Computed values

- MgRhCo2C (No. 123): GGA-PBEsol lattice constant a 3.746 Å, lattice constant c 4.006 Å
- BaPdIn (No. 12), (010) surface plane, 4.7 Å thick layer: PET-OMat-S (machine-learned potential) surface energy 0.6 J/m²